| compound | functional | shortest Hf–N bond length between adsorbate and surface [Å] | minimum Hf(ads)-Hf(surf) bond distance [Å] | shortest C–Hf bond length between adsorbate and surface [Å] | shortest Cl–Hf bond length between adsorbate and surface [Å] | shortest H–Hf bond length between adsorbate and surface [Å] | maximum Hf-C bond length within the adsorbate [Å] |
|---|---|---|---|---|---|---|---|
| HfHCpCl adsorbed on Hf/N-terminated HfN(100) | rev-vdW-DF2 | 2.21 | 3.15 | 2.81 | 2.63 | 2.01 | 2.52 |